DFT results

At the r2SCAN+rVV10 level, CsTl3Cd6Te8(01-12) surface (space group P-3m1) (remark: perhaps lowered by a distortion) shows a surface energy of 0.3 J/m2. At the r2SCAN+U level, K2Co(SeO3)2 (space group C2/m) shows a density of 3.47 g/cm³ and an energy above competing phases of 116 meV/atom. According to r2SCAN+rVV10, RuSiO5 (space group P1) has a formation energy of -1.8 eV/atom. According to r2SCAN, Nb2V5Cu3 (space group Pmma) has a formation energy of 0.0 eV/atom. At the r2SCANh level, cubic Y2O3 (space group Ia-3) shows a calculated band gap of 5.5 eV. Experiment gives it a band gap of 5.5 eV. At the PBEsol+DMFT at 600 K with a fixed double counting, paramagnetic level, Co13Pd4B2 (space group Cmmm) (double counting: fixed, bands: pbesol, kelvin: 600) shows a paramagnet's gap by DMFT of 0.0 eV, a mass enhancement by DMFT of 3.83, an electronic heat capacity coefficient γ by DMFT, per formula unit of 643.5 mJ/(mol K²), a paramagnet's largest lasting local moment along one axis by DMFT of 1.40 μB and a largest instantaneous local moment along one axis by DMFT of 1.81 μB. At the r2SCAN level, LaAu2InO4 (space group P-1) (NSP calculation) shows a volume of 15 Å³/atom. According to r2SCAN, VMo2Si2 (space group P4/mbm) has a formation energy of -0.4 eV/atom. According to r2SCAN+rVV10, Cd4TeSe3 (space group Cm) has a density of 5.66 g/cm³, an energy above competing phases of 10 meV/atom and a cohesive energy of 2.65 eV/atom. At the r2SCAN level, WRe (space group Fd-3m) shows a density of 20.03 g/cm³, an energy above competing phases of 121 meV/atom, a cohesive energy of 7.64 eV/atom and a states at Fermi level of 0.66 per eV per atom. At the r2SCAN level, Ba2Sr3Ga3Pa3TiO18 (space group P3) shows a density of 6.95 g/cm³, an energy above competing phases of 127 meV/atom and a cohesive energy of 6.20 eV/atom. According to r2SCAN, ScMg2Si2 (space group P42/mnm) has a calculated band gap of 0.0 eV. At the r2SCAN level, Nb4O5 (space group P42/nmc) shows a net magnetic moment of 0.0 μB/atom. At the r2SCAN+U+rVV10 level, Y2BiNiO6 (space group P-1) shows a formation energy of -2.5 eV/atom. At the r2SCAN+rVV10 level, ZnBeTe2 (space group P4/nmm) shows a calculated band gap of 0.0 eV. At the r2SCAN+U level, TiV2O6 (space group P42/m) shows a volume of 10 Å³/atom. According to r2SCAN+U, LaThMo2O7 (space group Imma) has a largest atomic moment of 1.79 μB, a magnetisation of 0.39 T and a lead of parallel spins over the best other order of 6 meV per magnetic atom. At the r2SCAN+rVV10 level, Er2TiS5 (space group Pnma) shows a formation energy of -2.1 eV/atom. According to r2SCAN, Fe2GaAl (space group I4/mmm) has a gain of a spin spiral over the lowest collinear order of 0.0 meV per magnetic atom, a twist of the spin spiral of 0 ° per nm, an angle from collinear of the spiral's nearest spins that turn of 0.00 ° and a share of a twist's cost that competing couplings take away of 70 %. At the r2SCAN level, Mo4Si (space group I4/mmm) shows a formation energy of 0.1 eV/atom. According to r2SCAN, InWO3 (space group P-1) (NSP calculation) has a calculated least direct gap of 0.21 eV. At the r2SCAN+rVV10 level, Fe5AsN4 (space group I-4) shows a largest atomic moment of 3.03 μB, a magnetisation of 0.00 T, a size of the spin polarisation at Fermi level of 0.00 % and a lead of parallel spins over the best other order of -196 meV per magnetic atom. According to r2SCAN, YCoAl4(112) surface (space group Cmcm) (NSP calculation) has a work function of 4.2 eV. According to r2SCAN, MgPdC (space group P3) has a calculated band gap of 0.0 eV.